Calculated properties

Crystal  Space group  Case  Theory  Remark  Result
Pd2AuZn  P4/mmm  -  HSE06  -  density of states N(E) averaged over approximately EF ± 0.4 eV 0.258 states/eV per atom; G_Hill 43.89 GPa; VRH Young's modulus 120.0 GPa; stiffness matrix element C11 208.3 GPa; stiffness matrix element C12 92.86 GPa; stiffness matrix element C13 145.2 GPa
Mo2Re2S5Te2Se  Pm  -  PET-MAD-S 1.6 (machine-learned potential)  doubtful: it includes the strain energy of another functional's geometry  ΔHf -0.49 eV/atom
wurtz-stannite Cu2HgSiS4  -  Si-site Nb, 1 in 4  MACE-MPA-0 (machine-learned potential)  -  energy of substitution -0.37 eV
LaYCu2Si2  P-3m1  (11-20) face, 8.3 Å film  MS-PBEl  doubtful: the cells may differ in a second way, such as a distortion that only some of them made, so their differences needn't come from the stated change  density of states N(E) averaged over approximately EF ± 0.2 eV 0.363 states/eV per atom
Ti4Al5  I4/mmm  -  HSE06  -  calculated bandgap energy 0.00 eV
RuCoGaGe  F-43m  -  PBEsol  without LO-TO splitting  ω_max(Γ) 218 cm⁻¹
In5Ga3Se5S3  P3m1  -  rVV10  -  stiffness matrix element C33 40.52 GPa; stiffness matrix element C44 8.11 GPa; Hill-averaged Poisson ratio 0.287
Ta10W  C2/m  (001) face, 12.3 Å film  LDA  doubtful: it includes the strain energy of another functional's geometry  E_surf 3.23 J/m²
SrCaZrPbO6  R3  -  HSE06  doubtful  directionally averaged hole effective mass (harmonic mean) 1.526 m_e
zinc selenite (ZnSeO3)  Pnma  Zn-site Ga, 1 in 8  r2SCAN  -  length of lattice vector a 5.948 Å; unit-cell parameter b 7.690 Å; unit-cell edge length c 5.066 Å; change in cell volume per atom 1.129 %
MgTiZn2  Fm-3m  (110) face, 11.1 Å film  HSE12  -  calculated bandgap energy 0.00 eV
ScAgZrS4  Imma  neutral S vacancy (next to 1 Ag, 1 Sc and 2 Zr), 28-atom cell  DD-r²SCANH  -  calculated widest band gap in the vicinity of the Fermi level 1.585 eV; calculated energy of the lowest unoccupied state relative to the highest occupied state 1.585 eV
ScTl2BiS4  P2/m  neutral S on the Bi site, 32-atom cell, from the pure elements  HSE06  doubtful: it includes the strain energy of another functional's geometry  defect formation enthalpy ΔHf 2.98 eV
HfZrTa4  F-43m  neutral Ta vacancy defect, 24-atom cell, from the pure elements  MACE-MPA-0 (machine-learned potential)  -  defect formation enthalpy ΔHf 1.98 eV
KLiZnTe2  C2/m  (100) surface, 6.0 Å film  PBEsol  -  conduction band minimum below the vacuum level 2.33 eV
Ca4NiO6  R-3c  O-site Se, 1 in 24  r²SCAN+rVV10  -  net magnetic moment of the simulation cell (spin only) 4 Bohr magnetons; maximum spin magnetic moment on a single atom 1.458 Bohr magnetons
CaGa4O7  C2/c  Ga-site Zn (site 2 of 2), 1 in 8  MACE-MPA-0 (machine-learned potential)  -  energy of substitution 2.42 eV
AgCu2Zn3  P4/mmm  -  r²SCAN+SOC  -  density of states N(E) averaged over approximately EF ± 0.2 eV 0.237 states/eV per atom
RbTi5Se8  C2/m  neutral Se vacancy (site 3 of 4), 28-atom cell, from the pure elements  LDA  doubtful: it includes the strain energy of another functional's geometry  defect formation enthalpy ΔHf 3.42 eV
AuN2Te  P-1  -  r²SCAN+D3(BJ)  -  ΔHf -0.01 eV/atom
PtAu4Ag4  I4/mmm  (110) face, 12.1 Å film  r²SCAN+D3(BJ)-ATM  -  work function φ 4.73 eV
A15 Ta3Au  Pm-3n  Au-site Nb, 1 in 8  PBEsol  -  energy of substitution -0.41 eV
niobium mononitride (NbN)  I4_1md  (110) face, 6.1 Å film  r2SCAN  -  ionization energy 2.93 eV
CaRu2BGe2  P4/mmm  -  BEEF-vdW  -  density of states N(E) averaged over approximately EF ± 0.4 eV 0.376 states/eV per atom